Simulation summary

## non-crystalline In–Ga–Zn oxide with [In]:[Ga]:[Zn] = 2:1:2, Zn atom (neighbours O at 1.91, 2.04 and 2.04 Å; H at 1.71 Å; nearest metal Zn at 2.78 Å; 1.71 Å from the defect) at an O vacancy holding two H (charge +2; as one H on metal and a hydroxyl; the missing O was bonded to 1 In, 1 Ga and 2 Zn; nearest metals Zn at 1.8 Å, Zn at 2.0 Å, Ga at 2.2 Å, In at 2.9 Å and Zn at 3.3 Å)
HSE06 ΔSCF on r²SCAN geometries results
remark: not checked against measurements; a learned potential made the glass; without the cell's charged background, about 0.2 eV higher per unit of positive charge
core-level Zn 2p binding-energy shift (relative to its element's mean in the defect-free film): 0.49 eV

## ZnO, P_O defect, charge 0, spin 1/2, about C1 symmetry, nucleus: Zn with 3 O at 1.95 to 1.98 Å and 1 P at 2.29 Å, 2.29 Å from the atom with the most spin
DD-PBE0 on HSE06 geometries results
remark: the isotropic part lacks core polarization
isotropic ⁶⁷Zn hyperfine coupling a: 9.00 MHz
axial ⁶⁷Zn hyperfine coupling b (A∥ = a + 2b): 5.55 MHz